Computed values

compound; space group; system; method; E_form [eV per atom]
rhombohedral SrNi5P2; No. 166; -; DFT (r2SCAN); -0.5
NiMnV4O12; C2; -; r2SCAN+U; -2.2
cubic ordered AlSb0.125As0.875; No. 216; -; r2SCAN+rVV10; -0.5
rhombohedral Sc3MgAu4; No. 166; -; DFT (r2SCAN); -0.8
orthorhombic ZrSb; No. 63; -; DFT (r2SCAN); -0.8
Pr3SbTe2; Immm; -; r2SCAN+rVV10; -1.7
hexagonal PrNiZn; No. 189; -; DFT (r2SCAN); -0.3
γ-nickel; -; -; revTPSS; 0.0
AgAl3; Pmmn; -; DFT (r2SCAN); 0.0
rhombohedral Y4GeS3; No. 166; -; DFT (r2SCAN); -2.0
BaCdGa4O8; Imm2; -; DFT (r2SCAN); -2.1
orthorhombic NiRu2Al3; No. 65; -; DFT (r2SCAN); -0.8
hexagonal Sc3P2Te; No. 194; -; DFT (r2SCAN); -1.7
orthorhombic La4As3S; No. 65; -; DFT (LDA); -1.7
hexagonal Cu5Ge3; No. 193; -; r2SCAN+rVV10; 0.2
Hf4C3N; C2/m; -; DFT (r2SCAN); -1.3
Li2SiSe3; Cc; -; r2SCAN+rVV10; -1.0
cubic Ba4SiP4; No. 218; -; hybrid DFT (HSE06); -1.1
orthorhombic TaNi5; No. 65; -; r2SCAN+rVV10; -0.2
orthorhombic Ta2NbB4; No. 71; -; DFT (r2SCAN); -0.8
orthorhombic Sc6Ni5; No. 71; -; DFT (r2SCAN); -0.4
rhombohedral lithium metaarsenate; No. 161; spin-unpolarized; hybrid DFT (HSE06); -1.5
tetragonal RbLaFe4As4; No. 123; -; DFT (r2SCAN); -0.6
Sr5Nb5O17; Pnnm; -; hybrid DFT (HSE06); -3.0
Y5AlTe4; I4/m; -; DFT (r2SCAN); -1.4
triclinic Rb2Fe2TiMo6O24; No. 2; -; r2SCAN+U; -2.1
D03 Fe3Ge; -; -; DFT (r2SCAN); 0.0
orthorhombic AgBiS; No. 62; -; r2SCAN+rVV10; -0.1
MgAg6Sn; P-6m2; -; r2SCAN+rVV10; 0.0
hexagonal HfTaB4; No. 191; -; DFT (r2SCAN); -0.9
orthorhombic NbVO5; No. 62; -; r2SCAN+rVV10; -2.7
RuMo2Se4; P-1; -; DFT (r2SCAN); -0.7